DFT results

- LaCuCoGe2 [I-4m2]: PET-OMat-S (machine-learned potential) Voigt–Reuss–Hill shear modulus 51.17 GPa, polycrystalline Young's modulus (Hill) 130.7 GPa, elastic constant C11 170.2 GPa, elastic constant C12 55.05 GPa, elastic constant C13 73.00 GPa, elastic constant C33 136.8 GPa